Within LAK on r²SCAN geometries, an In atom (neighbours O at 2.05, 2.15, 2.21, 2.25 and 2.32 Å; H at 1.94 Å; nearest metal In at 3.01 Å; 1.94 Å from the defect) at an O vacancy holding one H (charge +1; as H on metal; the missing O was bonded to 4 In; nearest metals In at 2.2 Å, In at 2.4 Å, In at 2.6 Å, In at 2.7 Å and Ga at 2.9 Å) in amorphous oxide of In and Ga in the atomic ratio 3:1 (remark: such values missed their lab check, which had only other elements; a learned potential made the glass) is found to have a quadrupole coupling C_Q of ¹¹⁵In of -223 MHz and a field-gradient asymmetry η of 0.49.

An In atom (neighbours O at 2.11, 2.24, 2.24, 2.33 and 2.38 Å; H at 1.76 Å; nearest metal Zn at 3.13 Å; 1.76 Å from the defect) at interstitial H (charge -1; as H on metal; nearest metals In at 1.8 Å, Zn at 2.7 Å, In at 2.9 Å, In at 3.3 Å and Ga at 3.3 Å) in amorphous In-Ga-Zn oxide (In:Ga:Zn = 10:1:1) was studied in LAK on r²SCAN geometries (remark: such values missed their lab check, which had only other elements; a learned potential made the glass; the structure isn't a minimum in HSE06; usually not the lowest form at this charge), where its quadrupole coupling C_Q of ¹¹⁵In equals -323 MHz and its field-gradient asymmetry η equals 0.59.

Within LAK on r²SCAN geometries, an In atom (bonded to 5 O; 2.88 Å from the defect) at an O vacancy holding two H (charge +2; as one H on metal and a hydroxyl; the missing O was bonded to 2 In and 2 Zn; nearest metals Zn at 2.2 Å, In at 2.2 Å, Zn at 2.3 Å, In at 2.6 Å and In at 2.9 Å) in amorphous In-Zn oxide (In:Zn = 2:1) (remark: such values missed their lab check, which had only other elements; a learned potential made the glass; includes a lasting rearrangement of the glass) is found to have a quadrupole coupling C_Q of ¹¹⁵In of -291 MHz.

An In atom (neighbours O at 2.07, 2.18, 2.18, 2.29 and 2.31 Å; H at 1.91 Å; nearest metal In at 3.16 Å; 1.91 Å from the defect) at an O vacancy holding two H (charge 0; as two H on metals; the missing O was bonded to 4 In; nearest metals In at 2.1 Å, In at 2.2 Å, In at 2.4 Å, In at 2.9 Å and In at 3.9 Å) in am-In2O3 was studied in r2SCAN (remark: such values missed their lab check, which had only other elements; a learned potential made the glass), where its quadrupole coupling C_Q of ¹¹⁵In equals -225 MHz and its field-gradient asymmetry η equals 0.88.